Computed values

With LDA, we obtain for (Ga, Sb) co-doped anatase TiO2 (4 Ga_Ti + 4 Sb_Ti in 8 f.u.) (stress-free P2/c cell, most stable atomic arrangement found, axes from the ideal anatase lattice (a ≤ b), evaluated for a single domain at 0 K with strain clamped) (remark: the same calculation in r2SCAN+rVV10 missed its lab check) an isotropic average of the static dielectric tensor of 10.4, a static k-value in the a direction of 11.3, a static dielectric constant along b of 11.3 and an εc(0) of 8.69.
Calculations on nickel diffusion by exchange with a vacancy in W2C (space group P-31m) (at a W lattice site with a paired W vacancy, rich limits bounded by the pure elements or by spontaneously forming vacancies, no competing compounds included) with r2SCAN (remark: this method missed its lab check; diffusion in real samples may be far faster) yield an activation energy for diffusion including vacancy formation in the tungsten-rich limit of 3.95 eV and an activation energy for diffusion including vacancy formation in the carbon-rich limit of 3.91 eV.
Calculations on O vacancy in the vicinity of the a-InGaZn4O7/a-HfO2 interface (at a depth of 5.1 Å in amorphous InGaZn4O7 from interface 2, with 2 Ga and 2 Zn nearest neighbors) with HISS (remark: one site in one model; a metastable level in HSE06; the glass itself may hold the carrier; the defect moves or rebonds away from this site; the same calculation in HSE06 missed its lab check) yield a Fermi level above the amorphous InGaZn4O7 VBM at which charge states +1 and 0 have equal formation energy of 2.43 eV.
Calculations on the elementary reaction Al(CH3)3* → Al(CH3)2* + CH3* on the Al-terminated (001) surface of θ-phase CuAl2 with copper preadsorbed at 21.9 atoms/nm² (supercell area of 1.46 nm²) with harmonic transition-state theory on rev-vdW-DF2 (remark: this method missed its lab check on clean surfaces' barriers; the surface itself rearranges; the layer rearranges into a lower form than its reference; an adsorbed state may be short-lived; the layer has a lower arrangement that the search missed; the barrier may be too high, as the path starts above the reactants' lowest state; counts from the reactant's rearranged layer; the top may be too high, as its layer is in a higher form than the reactant's; the layer is metastable; the products may have a lower form, or attract) yield a log10 of the backward rate constant in site⁻¹ s⁻¹ at 300 °C and unit coverages of 11.8.
Calculations on a C atom (bonded to H and 2 C; one of 3 alike) of gaseous tris(acetylacetonato)cobalt (Co(acac)3) (molecule in vacuo) with HSE06 ΔSCF on r²SCAN+rVV10 geometries yield a C 1s XPS binding energy on the vacuum scale with single-line experimental calibration of 289.20 eV and a C 1s BE shift from C with 4 bonded H neighbors in CH4 vapor of -1.64 eV.
With LAK on r²SCAN geometries, we obtain for a Zn atom (bonded to 4 O; 3.87 Å from the defect) at an O vacancy (charge 0; the missing O was bonded to 2 Ga and 1 Zn; nearest metals Ga at 1.6 Å, Ga at 1.7 Å, Zn at 1.8 Å, Ga at 3.7 Å and Zn at 3.9 Å) in In-Ga-Zn oxide (amorphous, 1:3:2 metal atomic ratio) (remark: such values missed their lab check; a learned potential made the glass) an electric quadrupole interaction constant C_Q(⁶⁷Zn) of 26.2 MHz.
Calculations on the gas-phase dissociative ionization e⁻ + Cu(OH)(Me-amd) → Cu(Me-amd) + OH⁺ + 2 e⁻ (Me-amd: N,N'-dimethylacetamidinato) with PBE0-D3(BJ)//ωB97X-D3(BJ) (remark: not checked against measurements; the double hybrid and the other functionals disagree) yield a thermodynamic energy threshold E_thr at 0 K of 16.23 eV.
Calculations on a Hf atom (in Cl2Hf; bonded to 2 Cl, and to 3 O of the surface) of the adsorbed product of the step HfCl3* → HfCl2* + Cl* (earlier: HfCl4 dissociates at its bond to Cl) on bare monoclinic HfO2(-111) (coverage 0.76 per nm²) with r²SCAN+rVV10 (remark: the product may have lower forms) yield a minimum bond distance r_min(Hf–Cl) of 2.33 Å, a longest Hf–Cl bond of 2.53 Å, a closest Hf–O contact distance to the surface of 1.91 Å, a longest Hf–O bond length to the surface of 2.16 Å and a z coordinate relative to the highest non-hydrogen atom of the slab without adsorbate of 1.1 Å.